formula; symmetry; case; theory; remark; result
amorphous Al2O3 with 7.2 OH per nm²; -; "reaction O-H* + MoCl5 → O-MoCl4* + HCl at a full inhibitor layer of butyl(dimethylamino)dimethylsilane (bound by SiMe2(nBu)(NMe2) + H* → SiC6H15* + C2H7N; 2.7 per nm²), 1.11 nm² cell"; r2SCAN+rVV10; "not checked against measurements; one patch of a glass that a learned potential made; the slab has a lower form"; reaction energy (from the separated reactants to the separated products) 1.46 eV
non-polar orthorhombic HfO₂ (space group Pbcn) co-doped with 12.5 cat.% Lu and 12.5 cat.% Nb; -; relaxed lattice parameters and positions (zero stress), one Hf₂₄Lu₄Nb₄O₆₄ SQS, no configurational averaging; r2SCAN; not checked against measurements; energy relative to the polar Pca21 phase 8.1 meV per formula unit
Si(111) with one H bonded to every outermost Si atom; -; etch step (*Si)SiHF2 + HF(g) + H2O(g) → *SiH + H2O(g) + SiHF3(g) (HF breaking the last Si-Si back bond, with H2O as the proton's relay), periodic surface cell, 1.15 nm² in area; transition-state theory on rev-vdW-DF2//r2SCAN+rVV10; r2SCAN+rVV10 missed its lab check on barriers; "log10 of the rate constant of crossing the barrier in s⁻¹ (from the adsorbed state, 25 °C) -6.8; log10 of the rate constant of crossing the barrier in s⁻¹ (from the adsorbed state, 250 °C) 0.7; log10 of the rate constant of crossing the barrier in s⁻¹ (from the adsorbed state, 600 °C) 4.6"
Mo(PhEt)2 adsorbed on Mo(321); -; PhEt: ethylbenzene; r2SCAN+rVV10//rev-vdW-DF2; the same calculation in rev-vdW-DF2 missed its lab check; "adsorption energy (negative if bound) -6.38 eV; formation energy (against Mo(s), CH4(g) and H2(g)) 12.10 eV"
an interstitial O2 molecule in amorphous Ga-Zn oxide (Ga:Zn = 1:1); -; charge -2, as a peroxide ion, with O bonded to Zn at 2.00 Å, Ga at 2.14 Å, Zn at 2.36 Å, and O bonded to Ga at 1.95 Å, Zn at 2.02 Å, Zn at 2.16 Å; r2SCAN; a learned potential made the glass; "O-O bond length 1.452 Å; highest harmonic wavenumber of the defect's atoms, with the host held 923 cm-1; mean Bader charge of that O -0.71 e"
hcp Ru(0001) / C11b Re2Al(103) junction; -; lowest layer listed first, 18 and 6 surface cells matched, strain within 2.8%, close-packed rows parallel; PBEsol+SOC + Landauer transport; "the same calculation in r2SCAN missed its lab check on sharp joins of pure metals; an idealized interface; a lower structure may exist"; "specific resistance 1.50 fΩ m²; mean electron reflection probability (incident from the lower Ru) 76.6 %; mean electron reflection probability (incident from the upper Re2Al) 37.9 %; Landauer conductance per area 0.3826 ×10¹⁵ S/m²"
adlayer of NH on the Si-terminated (111) surface of NiSi₂; -; slab area 1.15 × 10⁻¹⁴ cm² per cell; RPBE//rev-vdW-DF2; "not checked against measurements; the surface itself rearranges"; mean formation energy per adsorbate (12.2 per nm², against NH3(g) and H2(g)) 0.58 eV
bare (110) surface of rutile TiO₂; -; top Ti atom (originally bonded to 5 O) carrying 1 CH3COO (the surface has 1 H on its O atoms), periodic surface cell, 1.15 nm² in area; r2SCAN+rVV10; sensitive to the slab's thickness; "Bader charge of the Ti atom 2.38 e; total Bader charge of the ligands -0.61 e; outward displacement of the Ti atom 0.17 Å; length of the Ti atom's shortest bond to the surface 1.93 Å; number of the Ti atom's remaining bonds to the surface 5"
single gas-phase pair of neutral Ne and S atoms; -; lowest-energy state found, zero impact parameter, as a function of c.m. collision energy; scalar-relativistic PBE0; not checked against measurements; "distance of closest approach (at 1 eV) 2.054 Å; distance of closest approach (at 3 eV) 1.668 Å; distance of closest approach (at 10 eV) 1.271 Å; distance of closest approach (at 30 eV) 1.015 Å; distance of closest approach (at 100 eV) 0.774 Å; distance of closest approach (at 300 eV) 0.576 Å"
a free-standing (110) film of 6 cation layers cut from tetragonal (P42/nmc) HfO2; -; indexed on a 3.6 × 3.6 × 5.2 Å cell, with 2 × (O replaced by 2 F) on each face per 26 Å² cell; one-shot HSE06 on r2SCAN+rVV10 orbitals and geometries; "not checked against measurements; it may have no barrier to the lower form; only metastable; the k-mesh can miss a band edge"; electron affinity (from the bulk band edge, mean of both faces) 2.66 eV
hydrogen interstitial defect in a-In-Ga-O, In/Ga = 1/2; -; 9-site average, local environment 1 In + 1 Ga; HSE06; "a learned potential made the glass; not checked against measurements; in r2SCAN it would probably ionise first at some sites"; lowest single-hop barrier (charge -1, H moves among the metals) 0.92 eV
O₂CH⁻ + Mg DEA channel of gaseous Mg(O₂CH); -; -; CCSD(T)//ωB97X-D3(BJ); not checked against measurements; thermochemical threshold energy at 0 K 0.27 eV
wet chemical oxidation of the Ge-Si bond in SiGe (cluster model GeF₃-SiH₃) by HO₂⁻ in water; -; 3 extra explicit H2O, [etchant] = 1 M, multistep oxidation pathway; LC-ωPBE-D3(BJ)/SMD//B3LYP-D4; "this method missed its lab check; ωB97M-V's barriers for Ge and SiGe are far above those from measured etch rates"; "Gibbs energy barrier at 25 °C (largest rise from the reactants or any minimum reached first) 89.7 kJ/mol; log10 of the Eyring rate per bond in s⁻¹ (25 °C, 1 mol/L of etchant) -2.9"
dangling bond on a Si atom back-bonded to two Si atoms and one Ge atom near the interface of nitrided SiO₂ with Si₀.₇₅Ge₀.₂₅(110) pseudomorphically strained to Si; -; d_int = 0.7 Å (in Si₀.₇₅Ge₀.₂₅, from interface #1); r2SCAN; "one site in one model; shallow levels aren't counted"; "stable charge with the Fermi level at the VBM of Si0.75Ge0.25 0.00 e; stable charge with the Fermi level at the CBM of Si0.75Ge0.25 -1 e"
reaction Ta(HN(CH3)2)(N(CH3)2)N* → Ta(N(CH3)2)N* + HN(CH3)2* on N-terminated ε-TaN(10-11); -; -; harmonic transition-state theory on r2SCAN+rVV10//rev-vdW-DF2; the same calculation in rev-vdW-DF2 missed its lab check on barriers; "log10 of the forward rate constant in s⁻¹ (200 °C) 0.8; log10 of the forward rate constant in s⁻¹ (300 °C) 3.2; log10 of the forward rate constant in s⁻¹ (400 °C) 4.9; log10 of the backward rate constant in s⁻¹ (300 °C, per site at unit coverages) 1.3"
cubic boron arsenide; F-43m; zinc at the boron position, net charge -1 per defect, number density 1 x 10^20/cm^3, scattering by free charge carriers excluded; HSE06 (partly with r2SCAN force constants) + T-matrix and Boltzmann transport; the same calculation in r2SCAN missed its lab check on dopants that give free carriers; "mean phonon-defect scattering rate (1.5 THz) 0.33 ns⁻¹; mean phonon-defect scattering rate (2 THz) 1.4 ns⁻¹; mean phonon-defect scattering rate (3 THz) 40 ns⁻¹; mean phonon-defect scattering rate (4 THz) 110 ns⁻¹; mean phonon-defect scattering rate (6 THz) 64 ns⁻¹; mean phonon-defect scattering rate (8 THz) 40 ns⁻¹"
a free-standing (001) film of 6 cation layers cut from polar orthorhombic (Pca21) Hf0.5Zr0.5O2; -; polar axis c, Hf and Zr in alternate planes, with 1 HCl taken up on each face per 26 Å² cell, faces named by its polarization as cut; r2SCAN+rVV10; not checked against measurements; energy of the crystal that it was cut from relative to the bulk monoclinic (P21/c) phase 39.3 meV per cation
the aqueous cleavage of the Si-O bond of Si(OH)3-OPO(OH)2 (a cluster model of phosphosilicate glass) by HF; -; 3 further explicit waters, etchant at 1 mol/L, associative path; LC-ωPBE-D3(BJ)/SMD//B3LYP-D4; this method missed its lab check; "Gibbs energy of the reactant complex relative to the separated reactants (25 °C) -11.8 kJ/mol; Gibbs energy of the first transition state relative to the separated reactants (Si-F forms and H transfer, 25 °C) 27.0 kJ/mol; Gibbs energy of the intermediate relative to the separated reactants (adduct, 25 °C) -16.5 kJ/mol; Gibbs energy of the second transition state relative to the separated reactants (Si-O breaks, 25 °C) -1.7 kJ/mol; Gibbs energy of the product complex relative to the separated reactants (25 °C) -22.8 kJ/mol"
C₂H₆NO⁻ in water; -; "singlet; ligand, in any protonation state: ethanolamine"; ωB97M-V/SMD//B3LYP-D4 with no outer waters; -; "intrinsic atomic orbital charge on the most negative donor atom -1.07 e; intrinsic atomic orbital charge on the most positive H 0.285 e"
non-crystalline In–Ga–Zn oxide with [In]:[Ga]:[Zn] = 1:1:2; -; O atom (bonded to 1 Ga and 3 Zn at 1.83 to 2.27 Å), quenched structure 4, no defects; r2SCAN; "such values missed their lab check; a learned potential made the glass"; "quadrupole coupling C_Q of ¹⁷O -2.47 MHz; field-gradient asymmetry η 0.54"
m-phase HfO₂(001) contacted on both sides by Ti₃AlC(001); -; "added O atom (bonded to 1 Al at 1.83 Å and 4 Ti at 2.03 to 2.06 Å; 4.1 Å into the electrode from the electrode's outer plane) at interstitial O (4.1 Å into the electrode from the electrode's outer plane) in a stack"; LAK ΔSCF on r2SCAN geometries; "atoms' shifts narrowly missed their lab check; one small model of the interface; the stack's own moments are left out"; core-level O 1s binding energy (from the Fermi level, calibrated to one measured line) 531.50 eV
bixbyite indium(III) oxide; -; Fe_In, charge +1, spin 2, on the In site with 6 O at a mean 2.19 Å, about C2 symmetry, nucleus: O with 3 In at 2.14 to 2.22 Å and 1 Fe at 2.15 Å, 2.15 Å from the atom with the most spin, mean of 2 alike; DD-PBE0 on HSE06 geometries; -; "isotropic ¹⁷O hyperfine coupling a -15.0 MHz; axial ¹⁷O hyperfine coupling b (A∥ = a + 2b) -4.94 MHz; quadrupole coupling eQVzz/h of ¹⁷O 2.06 MHz; net spin on the atom (in its Voronoi cell) 0.131 electrons"
gas-phase dissociation GaMe(iPr) → GaMe + iPr; -; -; ωB97M-V//ωB97X-D3(BJ); not checked against measurements; bond dissociation energy at 0 K 0.96 eV
gaseous Pt(OH)⁻; -; singlet, anion of: hydroxoplatinum; ωB97X-D3(BJ); -; "Hirshfeld charge on the Pt atom -0.62 e; Hirshfeld charge on the hydroxo ligand -0.38 e"